Calculated properties

crystal, space group, experimental value, theory, result
SrSI, "C2/m, #12", -, HSE06 hybrid DFT, calculated band gap 3.7 eV
Rh5Zn4Al, "P4/mmm, #123", -, r2SCAN meta-GGA, volume-specific absorption cross-section σ_abs/V of a small sphere in H₂O (400–700 nm) 20 μm²/μm³; volume-specific absorption cross-section σ_abs/V of a small sphere in H₂O (700–1350 nm) 7.6 μm²/μm³
KNa2Hg4, "I4/mmm, #139", -, r2SCAN meta-GGA, reflectance at 450 nm 36 %; reflectance at 550 nm 15 %; reflectance at 633 nm 54 %; reflectance at 650 nm 57 %
KAg2BiF8, P-1, -, r2SCAN meta-GGA, atomic volume 16 Å³ per atom
wolframite-type MgMoO4, P2/c, MgMoO4 (C2/m): formation enthalpy -329.9 kcal/mol (298 K), r2SCAN meta-GGA, E_f -2.5 eV atom⁻¹
La4As2O4S5, "P1, #1", -, r2SCAN meta-GGA, mean Bader atomic volume of lanthanum 19.9 Å3; mean Bader atomic volume of arsenic 20.6 Å3; mean Bader atomic volume of oxygen 13.4 Å3; mean Bader atomic volume of sulfur 28.2 Å3
Ca3Sc2HfAs6, C2/m, -, r2SCAN meta-GGA, electric field gradient V_zz at Sc -0.26 ×10²¹ V/m²; Sc quadrupolar asymmetry parameter η_Q 0.03; magnitude of the Sc quadrupole coupling constant 1.36 MHz; highest nuclear quadrupole resonance frequency of scandium 0.292 MHz; electric field gradient V_zz at Hf -1.07 ×10²¹ V/m²; Hf quadrupolar asymmetry parameter η_Q 0.08
C8H16CoO12, "P-1, #2", -, r2SCAN+U+rVV10, effective mass of electrons along the crystallographic a axis 1.8 m₀; effective mass of electrons normal to the (010) plane 4.3 m₀